PET-MAD-S 1.6 (machine-learned potential) run on La4PoTe3 in Pm-3m, neutral Vac(La) defect (next to 6 Te), 32-atom cell, from the pure elements finished: energy of formation = 1.34 eV
GGA-PBEsol run on Ba2Pd6GeAs in R-3m, neutral B(i) defect, 30-atom cell, from the pure elements finished: energy of formation = 1.36 eV
PET-OMAD-S (machine-learned potential) run on ordered Ba0.5Ca0.5Au5 in Pmmm, neutral Vac(Au) defect (site 2 of 5), 24-atom cell, from the pure elements finished: energy of formation = 0.90 eV
GGA-PBEsol run on NiSbAs in Pmn21, neutral Sb(Ni) defect, 24-atom cell, from the pure elements finished: energy of formation = 2.37 eV
MACE-MPA-0 (machine-learned potential) run on Hf3CrAl3Ge2 in P31m, neutral Al vacancy, 27-atom cell, from the pure elements finished: energy of formation = 1.77 eV
r2SCAN+rVV10 run on TaCo2Al5 in I4/mmm, neutral Ta vacancy, 40-atom cell, from the pure elements finished: energy of formation = 1.68 eV
r2SCAN+SOC run on La3Al4Si6 in P-3m1, neutral Vac(La) defect (12-fold site), 52-atom cell, from the pure elements (remark: doubtful: it includes the strain energy of another functional's geometry) finished: energy of formation = 3.99 eV
r²SCAN run on Zr5Ga2Sb in Fmmm, neutral Vac(Ga) defect, 32-atom cell, from the pure elements finished: energy of formation = 2.96 eV
r2SCAN+SOC run on Mg3Y3PdGa2 in P31m, neutral Mg-on-Ga antisite, 27-atom cell, from the pure elements (remark: doubtful: it includes the strain energy of another functional's geometry) finished: energy of formation = 2.00 eV
OFR2 run on In2Al5P3Sb4 in Cm, neutral Vac(Sb) defect (site 2 of 4), 42-atom cell, from the pure elements (remark: doubtful: it includes the strain energy of another functional's geometry) finished: energy of formation = 3.44 eV
LDA run on NaBeP in P63/mmc, neutral P vacancy, 54-atom cell, from the pure elements (remark: doubtful: it includes the strain energy of another functional's geometry) finished: energy of formation = 4.64 eV
HSE run on Hf4Nb2Al3C3 in C2/c, neutral C(Al) defect (site 1 of 2), 24-atom cell, from the pure elements (remark: doubtful: it includes the strain energy of another functional's geometry) finished: energy of formation = 3.65 eV
r²SCAN run on K3In2Br5 in I4/mmm, neutral Vac(K) defect (site 2 of 2), 30-atom cell, from the pure elements finished: energy of formation = 3.47 eV
HSE run on ordered Ta0.5Nb0.5SiP in P4mm, neutral Vac(P) defect (next to 1 Nb, 4 P and 4 Ta), 24-atom cell, from the pure elements (remark: doubtful: it includes the strain energy of another functional's geometry) finished: energy of formation = 2.74 eV
r2SCAN+rVV10 run on ZrCrGe in P31m, neutral Vac(Zr) defect, 27-atom cell, from the pure elements finished: energy of formation = 3.92 eV
r²SCAN run on Mg2Pb2SnS5 in R3m, neutral S vacancy (site 5 of 5), 30-atom cell, from the pure elements finished: energy of formation = 2.88 eV
MACE-MPA-0 (machine-learned potential) run on CdHg2ZnTe4 in P-42m, neutral Cd vacancy, 32-atom cell, from the pure elements finished: energy of formation = 1.25 eV
r²SCAN run on ScZn2Ge in P4/mmm, neutral Sc(Ge) defect, 32-atom cell, from the pure elements finished: energy of formation = 1.71 eV
r²SCAN run on Ti3Ga in Pm-3n, neutral Ga-on-Ti antisite, 32-atom cell, Ga-rich finished: energy of formation = -0.48 eV
GGA-PBEsol run on TiNiGe in P31m, neutral Ge vacancy (next to 3 Ni and 6 Ti), 27-atom cell, from the pure elements finished: energy of formation = 3.64 eV
r²SCAN run on Sr2Zn7Al in P-4m2, neutral Al(i) defect, 30-atom cell, from the pure elements finished: energy of formation = 1.03 eV
r2SCAN+rVV10 run on ordered Mg0.125Cd0.125Zn0.75O in P3m1, neutral Mg(Zn) defect (site 1 of 2), 32-atom cell, from the pure elements (remark: doubtful: it includes the strain energy of another functional's geometry) finished: energy of formation = -2.47 eV
PET-OMat-S (machine-learned potential) run on BaAu3Bi3 in P63/m, neutral Vac(Au) defect, 28-atom cell, from the pure elements finished: energy of formation = 0.69 eV
PET-MAD-S 1.6+D3(BJ) (machine-learned potential) run on paraelectric antimony sulfoiodide in Pnma, neutral Sb(i) defect, 24-atom cell, from the pure elements finished: energy of formation = 2.40 eV
r2SCAN+SOC run on ScZrPd4Ga2 in P-6m2, neutral Zr interstitial, 32-atom cell, from the pure elements (remark: doubtful: it includes the strain energy of another functional's geometry) finished: energy of formation = 0.50 eV
PET-OMat-S (machine-learned potential) run on ordered Sn0.3125Ge0.3125Si0.375 in P3m1, neutral Vac(Si) defect (site 3 of 6), 48-atom cell, from the pure elements finished: energy of formation = -0.81 eV
r²SCAN run on Fe5Al3 in Im-3m, neutral Vac(Fe) defect (next to 8 Fe), 32-atom cell, Al-rich finished: energy of formation = 1.50 eV
GGA-PBEsol run on Ti2ZnSn in P4/mmm, neutral Vac(Zn) defect, 32-atom cell, from the pure elements finished: energy of formation = 1.91 eV
r²SCAN run on Sc5SbTe5 in P-1, neutral Vac(Sc) defect (site 3 of 3), 33-atom cell, from the pure elements finished: energy of formation = 1.50 eV
r2SCAN+SOC run on LaPdIn in P31m, neutral La vacancy, 27-atom cell, from the pure elements (remark: doubtful: it includes the strain energy of another functional's geometry) finished: energy of formation = 3.30 eV
PET-MAD-S 1.6 (machine-learned potential) run on ordered Ca4Sb2.5P0.5 in I-4, neutral Vac(Sb) defect (site 1 of 2), 28-atom cell, from the pure elements finished: energy of formation = 0.55 eV
vdW-DF3-opt1 run on NbWS2Se2 in Cm, neutral S-on-Se antisite (site 1 of 4), 24-atom cell, from the pure elements (remark: doubtful: it includes the strain energy of another functional's geometry) finished: energy of formation = -0.54 eV